When Y2BiP3 (P-6m2, no. 187) is calculated with PET-MAD-S 1.6 (machine-learned potential), the frequency of the lowest Γ-point optical mode (negative values denote imaginary frequencies) is 52.13 cm^-1. We ran DFT-PBE on ordered HfSn0.5Si0.5O4 (Cmm2, no. 35) (+1.5% biaxial strain in the (010) plane) and found that its electron band mass is 0.42 m₀. We ran MACE-MPA-0 (machine-learned potential) on Tl2CuInCl6 (P-3m1) and found that its frequency of the lowest Γ-point optical mode (negative values denote imaginary frequencies) is -64.30 cm^-1. When tetragonal perovskite SRO (I4/mcm, no. 140) (-2% biaxial strain in the (001) plane) is calculated with DFT-r2SCAN, the relative change in the (001) interplanar spacing is 1.749 %.